transition-state theory with Eckart tunneling on PBE0-D3(BJ)//ωB97X-D3(BJ) run on gas-phase protolysis Ti(N(CH3)2)4 + NH3 → Ti(N(CH3)2)3(NH2) + HN(CH3)2 (remark: the same calculation in ωB97M-V missed its lab check on rates) finished: log10(k_∞/cm³ molecule⁻¹ s⁻¹) at 100 °C = -20.8, log10(k_∞/cm³ molecule⁻¹ s⁻¹) at 200 °C = -19.4, log10(k_∞/cm³ molecule⁻¹ s⁻¹) at 300 °C = -18.5, log10(k_∞/cm³ molecule⁻¹ s⁻¹) at 400 °C = -17.7